First-principles data

With PBEsol on rescaled r2SCAN geometries, we obtain for a freestanding 0.66-nm-diameter nanowire oriented along the [110] direction of aluminum (Fm3̄m, cubic) (6 atoms per unit cell, T = 300 K, transport along the wire axis) (remark: not checked against measurements) a Sharvin conductance of 9.84 G₀, a specific ballistic conductance G_b/A of 2.23 ×10¹⁵ S/m², an area-normalized ballistic conductance relative to bulk of 1.53 and a CRTA conductivity divided by the bulk value at identical τ of 1.20.
Calculations on a freestanding 1.71-nm-diameter nanowire oriented along the [100] direction of nickel monoaluminide (Pm3̄m, cubic) (56 atoms per unit cell, composition Al₂₈Ni₂₈, T = 300 K, transport along the wire axis) with RPBE on rescaled r2SCAN geometries (remark: not checked against measurements) yield a Sharvin conductance of 23.7 G₀, a specific ballistic conductance G_b/A of 0.772 ×10¹⁵ S/m², an area-normalized ballistic conductance relative to bulk of 0.799 and a CRTA conductivity divided by the bulk value at identical τ of 0.432.
Calculations on a freestanding 1.27-nm-diameter nanowire oriented along the [110] direction of molybdenum (Im3̄m, cubic) (36 atoms per unit cell, T = 300 K, transport along the wire axis) with PBEsol + non-self-consistent spin-orbit coupling on rescaled r2SCAN geometries (remark: not checked against measurements; the k-mesh may miscount a channel) yield a ballistic conductance for a Fermi level shift of -0.2 eV of 7.06 G₀, a ballistic conductance for a Fermi level shift of -0.1 eV of 8.96 G₀, a ballistic conductance for a Fermi level shift of +0.1 eV of 12.1 G₀ and a ballistic conductance for a Fermi level shift of +0.2 eV of 8.24 G₀.
Calculations on a freestanding 1.23-nm-diameter nanowire oriented along the [21̄1̄0] direction of osmium (P6₃/mmc, hexagonal) (23 atoms per unit cell, T = 300 K, transport along the wire axis) with PBEsol on rescaled r2SCAN geometries (remark: not checked against measurements; functionals differ widely on its moments; its moments gain little, and may vanish with more k-points) yield a ballistic conductance for a Fermi level shift of -0.2 eV of 21.9 G₀, a ballistic conductance for a Fermi level shift of -0.1 eV of 21.2 G₀, a ballistic conductance for a Fermi level shift of +0.1 eV of 20.7 G₀ and a ballistic conductance for a Fermi level shift of +0.2 eV of 20.0 G₀.
With RPBE on rescaled r2SCAN geometries, we obtain for a freestanding 0.44-nm-diameter nanowire oriented along the [010] direction of titanium disilicide (Fddd, orthorhombic) (bulk lattice parameters ordered a < b < c, periodic unit Ti₃Si₆ with 9 atoms, at 300 K, I ∥ wire axis) (remark: not checked against measurements; partly reconstructed from the ideal cut) a ballistic conductance for a Fermi level shift of -0.2 eV of 0.280 G₀, a ballistic conductance for a Fermi level shift of -0.1 eV of 0.0078 G₀, a ballistic conductance for a Fermi level shift of +0.1 eV of 0.0168 G₀ and a ballistic conductance for a Fermi level shift of +0.2 eV of 0.459 G₀.
Calculations on a freestanding 0.87-nm-diameter nanowire oriented along the [21̄1̄0] direction of cobalt (P6₃/mmc, hexagonal) (14 atoms per unit cell, T = 300 K, transport along the wire axis) with DFT-PBEsol (remark: not checked against measurements) yield a ballistic conductance for a Fermi level shift of -0.2 eV of 10.8 G₀, a ballistic conductance for a Fermi level shift of -0.1 eV of 10.6 G₀, a ballistic conductance for a Fermi level shift of +0.1 eV of 10.8 G₀ and a ballistic conductance for a Fermi level shift of +0.2 eV of 10.7 G₀.
Calculations on a freestanding 0.44-nm-diameter nanowire oriented along the [100] direction of platinum (Fm3̄m, cubic) (4 atoms per unit cell, T = 300 K, transport along the wire axis) with DFT-PBEsol (remark: not checked against measurements) yield a ballistic conductance for a Fermi level shift of -0.2 eV of 2.45 G₀, a ballistic conductance for a Fermi level shift of -0.1 eV of 3.36 G₀, a ballistic conductance for a Fermi level shift of +0.1 eV of 4.00 G₀ and a ballistic conductance for a Fermi level shift of +0.2 eV of 4.00 G₀.
With PBEsol + non-self-consistent spin-orbit coupling on rescaled r2SCAN geometries, we obtain for a freestanding 1.51-nm-diameter nanowire oriented along the [110] direction of silver (Fm3̄m, cubic) (30 atoms per unit cell, T = 300 K, transport along the wire axis) (remark: not checked against measurements) a ballistic conductance for a Fermi level shift of -0.2 eV of 20.3 G₀, a ballistic conductance for a Fermi level shift of -0.1 eV of 21.5 G₀, a ballistic conductance for a Fermi level shift of +0.1 eV of 19.7 G₀ and a ballistic conductance for a Fermi level shift of +0.2 eV of 19.0 G₀.
With PBEsol on rescaled r2SCAN geometries, we obtain for a freestanding 0.77-nm-diameter nanowire oriented along the [111] direction of gold (Fm3̄m, cubic) (19 atoms per unit cell, T = 300 K, transport along the wire axis) (remark: not checked against measurements; partly reconstructed from the ideal cut) a Sharvin conductance of 3.96 G₀, a specific ballistic conductance G_b/A of 0.671 ×10¹⁵ S/m², an area-normalized ballistic conductance relative to bulk of 0.785 and a CRTA conductivity divided by the bulk value at identical τ of 0.531.
Calculations on a freestanding 0.59-nm-diameter nanowire oriented along the [100] direction of rhodium silicide (P2₁3, cubic) (10 atoms per unit cell, composition Rh₅Si₅, T = 300 K, transport along the wire axis) with RPBE on rescaled r2SCAN geometries (remark: not checked against measurements; partly reconstructed from the ideal cut) yield a Sharvin conductance of 1.00 G₀, a specific ballistic conductance G_b/A of 0.276 ×10¹⁵ S/m², an area-normalized ballistic conductance relative to bulk of 2.71 and a CRTA conductivity divided by the bulk value at identical τ of 6.04.
Calculations on a freestanding 1.53-nm-diameter nanowire oriented along the [110] direction of IrAl (Pm3̄m, cubic) (58 atoms per unit cell, composition Al₂₉Ir₂₉, T = 300 K, transport along the wire axis) with PBEsol on rescaled r2SCAN geometries (remark: not checked against measurements; functionals differ widely on its moments; its moments gain little, and may vanish with more k-points; the k-mesh may miscount a channel) yield a ballistic conductance for a Fermi level shift of -0.2 eV of 8.88 G₀, a ballistic conductance for a Fermi level shift of -0.1 eV of 12.0 G₀, a ballistic conductance for a Fermi level shift of +0.1 eV of 8.96 G₀ and a ballistic conductance for a Fermi level shift of +0.2 eV of 6.28 G₀.
Calculations on a freestanding 1.06-nm-diameter nanowire oriented along the [100] direction of niobium (Im3̄m, cubic) (16 atoms per unit cell, T = 300 K, transport along the wire axis) with RPBE on rescaled r2SCAN geometries (remark: not checked against measurements; the k-mesh may miscount a channel; run without spin, though it may be magnetic) yield a Sharvin conductance of 11.2 G₀, a specific ballistic conductance G_b/A of 0.972 ×10¹⁵ S/m², an area-normalized ballistic conductance relative to bulk of 0.514 and a CRTA conductivity divided by the bulk value at identical τ of 0.354.